Calculated properties

r²SCAN ΔSCF gives a Ga atom (neighbours O at 1.84, 1.91, 2.07 and 2.20 Å; H at 1.68 Å; nearest metal Zn at 2.91 Å; 1.68 Å from the defect) at an O vacancy holding one H (charge +1; as H on metal; the missing O was bonded to 1 In, 1 Ga and 1 Zn; nearest metals Ga at 1.8 Å, Zn at 1.9 Å, In at 2.2 Å, In at 3.5 Å and Ga at 3.5 Å) in In-Ga-Zn oxide (amorphous, 2:1:2 metal atomic ratio) (remark: not checked against measurements; a learned potential made the glass; without the cell's charged background, about 0.2 eV higher per unit of positive charge) a Ga 2p binding energy relative to the average for gallium in the defect-free film of 0.28 eV.
r²SCAN ΔSCF gives a Ga atom (with a share of the trapped electrons; neighbours O at 1.85, 1.87 and 1.90 Å; nearest metal In at 2.65 Å; 1.79 Å from the defect) at an O vacancy (charge 0; the missing O was bonded to 3 In and 1 Ga; nearest metals In at 1.7 Å, Ga at 1.8 Å, In at 2.4 Å, In at 2.6 Å and Zn at 3.3 Å) in amorphous InGaZnO₄ with a low mass density of 5.53 g cm⁻³ (remark: not checked against measurements; a learned potential made the glass) a Ga 2p binding energy relative to the average for gallium in the defect-free film of -0.62 eV.
LAK ΔSCF on r²SCAN geometries predicts that a Ga atom (neighbours O at 1.85, 1.87, 1.88, 2.01 and 2.09 Å; nearest metal In at 3.21 Å) in In-Ga-Zn oxide (amorphous, 10:1:1 metal atomic ratio) (undefected host, quenched structure no. 4) (remark: not checked against measurements; a learned potential made the glass) has a Ga 2p binding energy relative to the average for gallium in the defect-free film of 0.06 eV.
r²SCAN ΔSCF on HSE06 geometries gives a Ga atom (bonded to 4 N at 1.93 to 1.96 Å; 0.8 Å into the Al0.25Ga0.75N from the interface at the metal face (0001) of Al0.25Ga0.75N) in a stack of Al₀.₂₅Ga₀.₇₅N capped with Si₃N₄ on its polar surfaces (remark: atoms' shifts narrowly missed their lab check; one small model of the interface) a Ga 2p BE shift (reference: mean peak position inside the Al₀.₂₅Ga₀.₇₅N) of 0.11 eV.
PBEsol ΔSCF on HSE06 geometries predicts that a Ga atom (bonded to 6 O at 1.95 to 2.05 Å; 4.0 Å into the amorphous In3GaZn2O8 from the interface) in a stack of amorphous In₃GaZn₂O₈ with an amorphous HfO₂ overlayer (remark: atoms' shifts narrowly missed their lab check; one small model of the interface) has a Ga 2p CLS vs. mean BE inside a-In₃GaZn₂O₈ of 0.04 eV, an initial-state (IS) term of the Ga 2p core-level shift (CLS) with the mean line inside the amorphous In₃GaZn₂O₈ taken as zero of 0.00 eV and a ΔBE(Ga 2p) from final-state screening (vs. a-In₃GaZn₂O₈ interior average) of 0.04 eV.
HSE06 ΔSCF on r²SCAN geometries gives the Gaᵢ defect in beta-Ga₂O₃ (space group C2/m) (charge +3, on the Ga site with 6 O at 1.94 to 2.08 Å, atom: Ga with 4 O at 1.81 to 1.89 Å and 1 Ga at 2.58 Å, part of the defect) (remark: such values missed their lab check, which had only other elements) a Ga 2p core-level binding energy shift relative to the average over Ga sites in the perfect crystal of 1.62 eV.
r²SCAN ΔSCF gives a Ga atom (with a share of the trapped electrons; neighbours O at 1.90, 1.93 and 1.97 Å; nearest metal Zn at 2.41 Å; 2.93 Å from the defect) at an O vacancy holding one H (charge -1; as H on metal; the missing O was bonded to 1 Ga and 2 Zn; nearest metals Zn at 1.8 Å, Zn at 2.1 Å, Zn at 2.7 Å, Zn at 2.7 Å and Ga at 2.9 Å) in amorphous Ga-Zn oxide (Ga:Zn = 1:5) (remark: not checked against measurements; a learned potential made the glass; metals trap two of the electrons, and in HSE06 such forms are almost never as stable as charge +1; without the cell's charged background, about 0.2 eV higher per unit of positive charge) a Ga 2p binding energy relative to the average for gallium in the defect-free film of -0.37 eV.
HSE06 ΔSCF on r²SCAN geometries gives a Ga atom (with a share of the trapped electrons; neighbours O at 1.86, 1.91, 2.05 and 2.08 Å; nearest metal Zn at 2.35 Å; 1.82 Å from the defect) at an O vacancy (charge 0; the missing O was bonded to 1 Ga and 2 Zn; nearest metals Zn at 1.3 Å, Ga at 1.8 Å, Zn at 2.8 Å, Ga at 3.0 Å and Zn at 3.1 Å) in amorphous gallium-zinc oxide (2:1 Ga:Zn) (remark: not checked against measurements; a learned potential made the glass; includes a lasting rearrangement of the glass) a Ga 2p binding energy relative to the average for gallium in the defect-free film of -1.46 eV.
r²SCAN ΔSCF on HSE06 geometries gives a Ga atom (bonded to 4 O at 1.83 to 1.90 Å; 2.4 Å from the defect's centre; 6.0 Å into the amorphous InGaZnO4 from the interface) at an O vacancy with added H (charge +3; 6.3 Å into the amorphous InGaZnO4 from the interface) in a stack of amorphous InGaZnO₄ with an amorphous SiO₂ overlayer (remark: atoms' shifts narrowly missed their lab check; one small model of the interface; includes a wider rearrangement of the stack; atoms move off their sites; the passivant doesn't stay bonded at the defect) a Ga 2p BE shift vs. the same atom without the defect of 0.91 eV.
HSE06 ΔSCF on r²SCAN geometries predicts that the N_O-Ga_In complex in bixbyite In₂O₃ (charge -1, on the In site with 6 O at 2.18 Å, atom: Ga with 1 N at 1.98 Å and 5 O at 2.09 to 2.11 Å, part of the defect) (remark: such values missed their lab check, which had only other elements) has a Ga 2p XPS chemical shift vs. Ga on the In site (q = 0) of -0.71 eV.
HSE06 ΔSCF on r²SCAN geometries predicts that a Ga atom (neighbours O at 1.81, 1.82 and 1.86 Å; H at 1.58 Å; nearest metal Ga at 2.88 Å; 1.58 Å from the defect) at an O vacancy holding one H (charge -1; as H on metal; the missing O was bonded to 3 In and 1 Ga; nearest metals In at 2.0 Å, Ga at 2.1 Å, In at 2.2 Å, In at 2.4 Å and Ga at 3.2 Å) in amorphous In-Ga oxide (In:Ga = 1:1) (remark: not checked against measurements; a learned potential made the glass; it may ionize in a larger cell; metals trap two of the electrons, and in HSE06 such forms are almost never as stable as charge +1; without the cell's charged background, about 0.2 eV higher per unit of positive charge) has a Ga 2p binding energy relative to the average for gallium in the defect-free film of -0.26 eV.
r²SCAN ΔSCF on HSE06 geometries gives a Ga atom (bonded to 1 H at 1.78 Å and 4 N at 1.98 to 2.02 Å; bonded to the added H; 4.0 Å into the GaN from the interface at the N face (000-1) of GaN) at interstitial H (charge -1; 4.6 Å into the GaN from the interface at the N face (000-1) of GaN) in a stack of GaN capped with SiO₂ on its polar surfaces (remark: atoms' shifts narrowly missed their lab check; one small model of the interface) a Ga 2p BE shift vs. the same atom without the defect of -0.74 eV.
LAK ΔSCF on r²SCAN geometries gives a random atom in In-Ga-Zn oxide (amorphous, 2:3:1 metal atomic ratio) (defectless) (remark: not checked against measurements; a learned potential made the glass) a mean Ga 2p binding energy of 4 sites minus that of all Ga atoms in the defect-free film of 0.21 eV, a minimum ΔEB(Ga 2p) over 4 sites, referenced to the mean for Ga in the defect-free film of -0.17 eV, a ΔBE(Ga 2p) relative to the Ga mean in the defect-free film (max of 4 sites) of 0.48 eV, a 1σ of the Ga 2p CLS (N = 4 sites) of 0.27 eV, a mean In 3d binding energy of 4 sites minus that of all In atoms in the defect-free film of -0.27 eV and a minimum ΔEB(In 3d) over 4 sites, referenced to the mean for In in the defect-free film of -0.65 eV.
r²SCAN ΔSCF predicts that a Ga atom (neighbours O at 1.87, 1.95, 1.95 and 1.98 Å; H at 1.72 Å; nearest metal Zn at 2.90 Å; 1.72 Å from the defect) at interstitial H (charge -1; as H on metal; nearest metals Ga at 1.7 Å, In at 1.9 Å, Zn at 2.7 Å, In at 3.1 Å and Zn at 3.2 Å) in amorphous In-Ga-Zn oxide (In:Ga:Zn = 1:1:2) (remark: not checked against measurements; a learned potential made the glass; usually not the lowest form at this charge; without the cell's charged background, about 0.2 eV higher per unit of positive charge) has a Ga 2p binding energy relative to the average for gallium in the defect-free film of 0.01 eV.
r²SCAN ΔSCF gives a Ga atom (neighbours O at 1.90, 1.92, 1.96 and 1.99 Å; H at 1.74 Å; nearest metal In at 3.07 Å; 1.74 Å from the defect) at an O vacancy holding one H (charge +1; as H on metal; the missing O was bonded to 3 In and 1 Ga; nearest metals Ga at 1.8 Å, In at 2.2 Å, In at 2.3 Å, In at 2.3 Å and In at 3.4 Å) in In-Ga-Zn oxide (amorphous, 5:1:3 metal atomic ratio) (remark: not checked against measurements; a learned potential made the glass; without the cell's charged background, about 0.2 eV higher per unit of positive charge) a Ga 2p binding energy relative to the average for gallium in the defect-free film of 0.19 eV.
HSE06 ΔSCF on r²SCAN geometries gives the Oᵢ defect in zincblende GaAs (charge -2, atom: Ga with 1 O at 2.06 Å and 4 As at 2.45 to 2.70 Å, 2.1 Å from the defect) (remark: such values missed their lab check, which had only other elements; one k-point can split like atoms by about 0.3 eV) a Ga 2p core-level shift (CLS) referenced to the ideal bulk crystal of -0.78 eV.
r²SCAN ΔSCF predicts that a Ga atom (neighbours O at 1.82, 1.83, 1.88 and 2.03 Å; nearest metal Ga at 2.73 Å; 1.92 Å from the defect) at an O vacancy (charge +2; the missing O was bonded to 3 Ga and 1 Zn; nearest metals Ga at 1.9 Å, Zn at 2.4 Å, Ga at 2.4 Å, Ga at 2.5 Å and Ga at 3.2 Å) in amorphous gallium-zinc oxide (5:1 Ga:Zn) (remark: not checked against measurements; a learned potential made the glass; without the cell's charged background, about 0.2 eV higher per unit of positive charge) has a Ga 2p binding energy relative to the average for gallium in the defect-free film of 1.01 eV.
HSE06 ΔSCF on r²SCAN geometries gives a Ga atom (neighbours O at 1.84, 1.85, 1.90 and 1.90 Å; nearest metal In at 3.07 Å) in amorphous In-Ga-Zn oxide (In:Ga:Zn = 4:2:3) (defect-free, quenched sample 3) (remark: not checked against measurements; a learned potential made the glass) a Ga 2p binding energy relative to the average for gallium in the defect-free film of -0.07 eV.
LAK ΔSCF on r²SCAN geometries predicts that a Ga atom (with a share of the trapped electrons; neighbours O at 1.80, 1.86 and 1.96 Å; nearest metal Ga at 2.47 Å; 1.45 Å from the defect) at an O vacancy (charge 0; the missing O was bonded to 3 Ga; nearest metals Ga at 1.4 Å, Ga at 1.7 Å, Ga at 2.1 Å, Ga at 3.5 Å and Ga at 3.5 Å) in amorphous In-Ga-Zn oxide (In:Ga:Zn = 1:3:2) (remark: not checked against measurements; a learned potential made the glass) has a Ga 2p binding energy relative to the average for gallium in the defect-free film of -0.63 eV.
r²SCAN ΔSCF predicts that a Ga atom (with a share of the trapped electrons; neighbours O at 1.90, 1.91 and 1.98 Å; nearest metal Ga at 2.67 Å; 1.31 Å from the defect) at an O vacancy (charge 0; the missing O was bonded to 1 In and 2 Ga; nearest metals Ga at 1.3 Å, Ga at 1.7 Å, In at 2.5 Å, Ga at 3.1 Å and Ga at 3.4 Å) in In-Ga-Zn oxide (amorphous, 1:4:1 metal atomic ratio) (remark: not checked against measurements; a learned potential made the glass) has a Ga 2p binding energy relative to the average for gallium in the defect-free film of -0.06 eV.
r²SCAN ΔSCF on HSE06 geometries gives a Ga atom (bonded to 3 As at 2.57 to 2.81 Å; 2.7 Å from the defect's centre; 2.4 Å into the In0.5Ga0.5As from the interface) at O on As's site with added H (charge 0; 4.4 Å into the In0.5Ga0.5As from the interface) in a stack of Al₂O₃/As-terminated In₀.₅Ga₀.₅As(001) (remark: atoms' shifts narrowly missed their lab check; one small model of the interface; the alloy is an ordered stand-in) a Ga 2p BE shift vs. the same atom without the defect of -0.82 eV.
r²SCAN ΔSCF gives a Ga atom (neighbours O at 1.81, 1.90 and 1.96 Å; H at 1.62 Å; nearest metal In at 2.99 Å; 1.62 Å from the defect) at an O vacancy holding one H (charge +1; as H on metal; the missing O was bonded to 1 In and 2 Ga; nearest metals Ga at 1.8 Å, In at 2.0 Å, Ga at 2.7 Å, Zn at 3.2 Å and In at 3.3 Å) in amorphous In-Ga-Zn oxide (In:Ga:Zn = 2:1:1) (remark: not checked against measurements; a learned potential made the glass; without the cell's charged background, about 0.2 eV higher per unit of positive charge) a Ga 2p binding energy relative to the average for gallium in the defect-free film of 0.31 eV.
PBEsol ΔSCF on HSE06 geometries predicts that a Ga atom (bonded to 4 N at 1.95 to 1.97 Å; 3.7 Å from the defect's centre; 1.6 Å into the GaN from the interface at the N face (000-1) of GaN) at interstitial H (charge +1; 2.3 Å into the GaN from the interface at the N face (000-1) of GaN) in a stack of Al2O3 on GaN(0001) (remark: atoms' shifts narrowly missed their lab check; one small model of the interface; the glass has partly ordered) has a Ga 2p BE shift vs. the same atom without the defect of 0.28 eV, an initial-state term of ΔEB(Ga 2p) relative to the same atom in the defect-free model of 0.28 eV and a final-state relaxation contribution to the Ga 2p BE shift vs. the same atom with no defect of 0.00 eV.
LAK ΔSCF on r²SCAN geometries gives a Ga atom (neighbours O at 1.75, 1.83, 1.84 and 2.17 Å; nearest metal Ga at 2.77 Å; 2.64 Å from the defect) at an O vacancy (charge +2; the missing O was bonded to 3 Ga; nearest metals Ga at 2.5 Å, Ga at 2.6 Å, Ga at 2.8 Å, Zn at 3.5 Å and Ga at 3.6 Å) in In-Ga-Zn oxide (amorphous, 1:2:1 metal atomic ratio) (remark: not checked against measurements; a learned potential made the glass; includes a lasting rearrangement of the glass; without the cell's charged background, about 0.2 eV higher per unit of positive charge) a Ga 2p binding energy relative to the average for gallium in the defect-free film of 0.42 eV.
r²SCAN ΔSCF predicts that interstitial Ga in zinc-blende GaP (space group F-43m) (charge +1, atom: Ga with 4 P at 2.30 to 2.46 Å and 1 Ga at 2.57 Å, bonded to the defect's own Ga) (remark: such values missed their lab check, which had only other elements) has a Ga 2p core-level shift (CLS) referenced to the ideal bulk crystal of 0.46 eV, a Ga 2p BE shift due to initial-state effects, relative to the perfect lattice of 0.55 eV and a final-state term of the Ga 2p CLS (referenced to the defect-free bulk) of -0.09 eV.
r²SCAN ΔSCF gives a Ga atom (neighbours O at 1.84, 1.84 and 1.84 Å; H at 1.65 Å; nearest metal Zn at 3.09 Å; 1.65 Å from the defect) at an O vacancy holding one H (charge -1; as H on metal; the missing O was bonded to 2 Ga and 1 Zn; nearest metals Ga at 1.8 Å, Zn at 1.9 Å, Ga at 2.7 Å, Ga at 3.1 Å and Ga at 3.4 Å) in In-Ga-Zn oxide (amorphous, 1:1:4 metal atomic ratio) (remark: not checked against measurements; a learned potential made the glass; it may ionize in a larger cell; metals trap two of the electrons, and in HSE06 such forms are almost never as stable as charge +1; without the cell's charged background, about 0.2 eV higher per unit of positive charge) a Ga 2p binding energy relative to the average for gallium in the defect-free film of -0.12 eV.
r²SCAN ΔSCF predicts that a Ga atom (neighbours O at 1.81, 1.84, 1.93 and 2.14 Å; H at 1.72 Å; nearest metal Ga at 2.78 Å; 1.72 Å from the defect) at an O vacancy holding one H (charge +1; as H on metal; the missing O was bonded to 4 Ga; nearest metals Ga at 1.8 Å, Ga at 2.0 Å, Ga at 2.2 Å, Ga at 2.2 Å and Ga at 3.3 Å) in amorphous indium-gallium oxide (1:2 In:Ga) (remark: not checked against measurements; a learned potential made the glass; without the cell's charged background, about 0.2 eV higher per unit of positive charge) has a Ga 2p binding energy relative to the average for gallium in the defect-free film of 0.03 eV.
PBEsol ΔSCF on HSE06 geometries predicts that a Ga atom (bonded to 4 O at 1.79 to 1.89 Å; 2.5 Å from the defect's centre; 0.7 Å into the amorphous In3GaZn2O8 from the interface) at an O vacancy with added H (charge +3; 2.2 Å into the amorphous In3GaZn2O8 from the interface) in a stack of amorphous In₃GaZn₂O₈ with an amorphous Al₂O₃ overlayer (remark: atoms' shifts narrowly missed their lab check; one small model of the interface; includes a wider rearrangement of the stack; atoms move off their sites; the passivant doesn't stay bonded at the defect) has a Ga 2p BE shift vs. the same atom without the defect of 0.67 eV, an initial-state term of ΔEB(Ga 2p) relative to the same atom in the defect-free model of 0.75 eV and a final-state relaxation contribution to the Ga 2p BE shift vs. the same atom with no defect of -0.08 eV.
r²SCAN ΔSCF gives a Ga atom (neighbours O at 1.85, 1.87, 1.87 and 1.88 Å; nearest metal In at 3.17 Å; 3.57 Å from the defect) at interstitial H (charge +1; as a hydroxyl; nearest metals Ga at 2.3 Å, Ga at 2.3 Å, Zn at 2.4 Å, Zn at 2.5 Å and In at 2.6 Å) in In-Ga-Zn oxide (amorphous, 2:2:1 metal atomic ratio) (remark: not checked against measurements; a learned potential made the glass; includes a lasting rearrangement of the glass; without the cell's charged background, about 0.2 eV higher per unit of positive charge) a Ga 2p binding energy relative to the average for gallium in the defect-free film of 0.45 eV.
LAK ΔSCF on r²SCAN geometries gives a Ga atom (with a share of the trapped electrons; neighbours O at 1.98, 2.04, 2.04 and 2.05 Å; nearest metal Ga at 2.56 Å; 1.64 Å from the defect) at an O vacancy (charge 0; the missing O was bonded to 3 Ga; nearest metals Ga at 1.5 Å, Ga at 1.6 Å, Ga at 2.3 Å, In at 3.1 Å and Ga at 3.4 Å) in amorphous indium-gallium oxide (1:5 In:Ga) (remark: not checked against measurements; a learned potential made the glass) a Ga 2p binding energy relative to the average for gallium in the defect-free film of -0.03 eV.
HSE06 ΔSCF predicts that a Ga atom (bonded to 3 O at 1.75 to 1.83 Å and 1 F at 1.92 Å; bonded to the added F; 1.1 Å into the amorphous InGa3Zn2O8 from the interface) at an O vacancy with added F (charge +1; 0.8 Å into the amorphous InGa3Zn2O8 from the interface) in a stack of amorphous InGa₃Zn₂O₈ with an amorphous HfO₂ overlayer (remark: atoms' shifts narrowly missed their lab check; one small model of the interface; includes a wider rearrangement of the stack) has a Ga 2p BE shift vs. the same atom without the defect of 0.83 eV.